First-principles data

Task: estimate the ωB97X-D3(BJ) result for the gas-phase reaction Nb(N(CH<sub>3</sub>)<sub>2</sub>)5 + CH<sub>3</sub> → Nb(CH<sub>3</sub>NCH<sub>2</sub>)(N(CH<sub>3</sub>)<sub>2</sub>)4 + CH<sub>4</sub>.
Answer: first product's Hirshfeld charge on niobium 0.71 e, r(C–H) for the bond formed in the second product 1.10 angstrom, Mayer bond order of the new C-H bond in the second product 1.00 and charge on the carbon centre in the second product by Hirshfeld partitioning -0.17 e